Formula  Case  Method  Remark  Result
hydroxylated monoclinic HfO2(-111) surface (2.3 terminal OH/nm², 2.3 bridging OH/nm²)  C atom (bonded to H, N and 2 C; one of 2 alike) of intact adsorbed SiH3(NiPr2), coverage 0.76 × 10¹⁴ cm⁻²  r2SCAN ΔSCF on r2SCAN+rVV10 geometries  not checked against measurements  initial-state part of the C 1s shift (relative to C bonded to H, N and 2 C in gaseous SiH3(NiPr2)) 0.17 eV
(101) face of alpha-cristobalite SiO2 carrying 4.9 hydroxyls per square nanometre as single silanols  C atom (in CHMnO2; bonded to H and 2 O) of the adsorbed product of the step O-Mn(EtCp)* + HCOOH → O-Mn(O2CH)* + EtCpH (earlier: Mn(EtCp)2 binds at O-H and loses EtCp as EtCpH), coverage 0.61 × 10¹⁴ cm⁻²  r2SCAN ΔSCF on r2SCAN+rVV10 geometries  not checked against measurements; the product may have lower forms  initial-state C 1s core-level shift vs. C bonded to H and 2 O in gas-phase HCOOH 0.02 eV
4H-SiC(11-20) with an overlayer of SiO2  C atom (bonded to 1 C at 1.56 Å and 3 Si at 1.92 to 1.95 Å; 1.7 Å from the defect's centre; 5.5 Å into the 4H-SiC from the interface) at a Si vacancy (charge +1; spin moment 1 μB; 6.8 Å into the 4H-SiC from the interface) in a stack  PBEsol ΔSCF on HSE06 geometries  atoms' shifts narrowly missed their lab check; one small model of the interface; atoms move off their sites  C 1s core-level shift in the initial-state approximation, relative to the average for atoms inside the 4H-SiC in the absence of the defect 1.14 eV; core-hole screening component of the carbon 1s XPS shift from the mean peak position inside the 4H-SiC without the defect -0.11 eV
clean Cu2O(111)  C atom (in C5HF6O2; bonded to O and 2 C; one of 2 alike) of reacted hexafluoroacetylacetone (enol) (split into C5HF6O2 (on Cu) and H (on O)), coverage 0.81 × 10¹⁴ cm⁻²  r2SCAN ΔSCF on r2SCAN+rVV10 geometries  not checked against measurements; another termination may be more stable; the surface is metastable, as it has a lower form; includes a rearrangement of the slab; other products may be lower  initial-state part of the C 1s shift (relative to C bonded to O and 2 C in gaseous Hhfac, a mean over 2 such atoms) 0.10 eV
bare TiN(100)  C atom (bonded to 3 H and N; one of 8 alike) of intact adsorbed Sn(NMe2)4, coverage 0.86 per nm²  r2SCAN ΔSCF on r2SCAN+rVV10 geometries  not checked against measurements; at best metastable, as a reacted form is lower  C 1s initial-state CLS (vs. C bonded to 3 H and N in gas-phase TDMASn, adsorbate-free surface work function added) 0.66 eV
bare Ge(100), with buckled dimers (p(2×2))  C atom (bonded to H and 2 C; one of 5 alike) of intact adsorbed aniline, coverage 0.78 per nm²  r2SCAN ΔSCF on r2SCAN+rVV10 geometries  not checked against measurements  initial-state part of the C 1s shift (relative to C bonded to H and 2 C in gaseous aniline, a mean over 5 such atoms) 1.70 eV
hydroxylated α-Al2O3(0001) termination with 15.3 μ-OH/nm²  C atom (in C9H17N2Zr; bonded to 3 H and N; one of 4 alike) of the adsorbed product of the step O-H* + ZrCp(NMe2)3 → O-Zr(C5H5)(NMe2)2* + HNMe2, coverage 0.73 × 10¹⁴ cm⁻²  r2SCAN ΔSCF on r2SCAN+rVV10 geometries  not checked against measurements; the product may have lower forms  initial-state part of the C 1s shift (relative to C bonded to 3 H and N in gaseous ZrCp(NMe2)3) -0.64 eV
NH2- and NH-covered beta-phase Si3N4(0001) (6.0 and 6.0 per nm², respectively)  C atom (in C4H12N2Sb; bonded to 3 H and N; one of 4 alike) of the adsorbed product of the step N-H* + Sb(NMe2)3 → N-Sb(NMe2)2* + HNMe2, coverage 0.67 × 10¹⁴ cm⁻²  r2SCAN ΔSCF on r2SCAN+rVV10 geometries  not checked against measurements; the product may have lower forms  initial-state part of the C 1s shift (relative to C bonded to 3 H and N in gaseous Sb(NMe2)3) -0.29 eV